{"formula": "SiB2CS2", "sg": "P3m1, trigonal", "xc": "r2SCAN+rVV10", "volumetric mass density [g/cm³]": 2.75, "energy relative to competing phases [meV/atom]": 36, "cohesive energy [eV/atom]": 5.63}
{"formula": "Pt8ReO4(PO4)(SO4)6", "sg": "P-4", "xc": "DFT (r2SCAN)", "volumetric mass density [g/cm³]": 6.15, "energy relative to competing phases [meV/atom]": 30, "cohesive energy [eV/atom]": 4.51}
{"formula": "Y2MnBBi", "sg": "Cmm2, orthorhombic", "xc": "r2SCAN+rVV10", "volumetric mass density [g/cm³]": 6.96, "energy relative to competing phases [meV/atom]": 83, "cohesive energy [eV/atom]": 4.81, "DOS at the Fermi level [per eV per atom]": 0.42}
{"formula": "TbInZrS5", "sg": "Cmc21, orthorhombic", "xc": "r2SCAN+rVV10", "volumetric mass density [g/cm³]": 4.98, "energy relative to competing phases [meV/atom]": 79}
{"formula": "CuFeHf2O6", "sg": "P21/c, monoclinic", "xc": "r2SCAN+U", "volumetric mass density [g/cm³]": 7.82, "energy relative to competing phases [meV/atom]": 54}
{"formula": "TlFeO(CO3)", "sg": "P63, hexagonal", "xc": "r2SCAN+U", "volumetric mass density [g/cm³]": 5.63, "energy relative to competing phases [meV/atom]": 25}
{"formula": "IrWSe5", "sg": "P-1", "xc": "r2SCAN+rVV10", "volumetric mass density [g/cm³]": 8.50, "energy relative to competing phases [meV/atom]": 58, "cohesive energy [eV/atom]": 4.61, "DOS at the Fermi level [per eV per atom]": 0.17}
{"formula": "MnGaB", "sg": "Pnma, orthorhombic", "xc": "DFT (r2SCAN)", "volumetric mass density [g/cm³]": 6.91, "energy relative to competing phases [meV/atom]": 445, "cohesive energy [eV/atom]": 3.95, "DOS at the Fermi level [per eV per atom]": 0.30}
{"formula": "Cu3ScO3", "sg": "Pnna, orthorhombic", "xc": "r2SCAN+rVV10", "volumetric mass density [g/cm³]": 5.68, "energy relative to competing phases [meV/atom]": 69, "cohesive energy [eV/atom]": 5.27}
{"formula": "Sr4SnRuO8", "sg": "P4/mmm, tetragonal", "xc": "DFT (r2SCAN)", "volumetric mass density [g/cm³]": 5.80, "energy relative to competing phases [meV/atom]": 15, "cohesive energy [eV/atom]": 5.30, "DOS at the Fermi level [per eV per atom]": 0.18}
{"formula": "MgBeO2", "sg": "Cmc21, orthorhombic", "xc": "DFT (r2SCAN)", "volumetric mass density [g/cm³]": 3.22, "energy relative to competing phases [meV/atom]": 110, "cohesive energy [eV/atom]": 5.66}
{"formula": "ReRu", "sg": "P-6m2, hexagonal", "xc": "DFT (r2SCAN)", "volumetric mass density [g/cm³]": 16.95, "energy relative to competing phases [meV/atom]": 15, "cohesive energy [eV/atom]": 7.00, "DOS at the Fermi level [per eV per atom]": 0.71}
{"formula": "magnesium scandium selenide spinel", "xc": "r2SCAN+rVV10", "volumetric mass density [g/cm³]": 4.14, "energy relative to competing phases [meV/atom]": 1, "cohesive energy [eV/atom]": 4.84}
{"formula": "CoAlB3O7(OH)", "sg": "Cmce, orthorhombic", "xc": "DFT (r2SCAN)", "volumetric mass density [g/cm³]": 4.17, "energy relative to competing phases [meV/atom]": 27, "cohesive energy [eV/atom]": 6.01}
{"formula": "Ag2HgSiS4", "sg": "I-4, tetragonal", "xc": "r2SCAN+rVV10", "volumetric mass density [g/cm³]": 5.38, "energy relative to competing phases [meV/atom]": -2, "cohesive energy [eV/atom]": 3.44}
{"formula": "NiSnSb2S6", "sg": "P21/c, monoclinic", "xc": "r2SCAN+rVV10", "volumetric mass density [g/cm³]": 4.74, "energy relative to competing phases [meV/atom]": 7, "cohesive energy [eV/atom]": 3.65}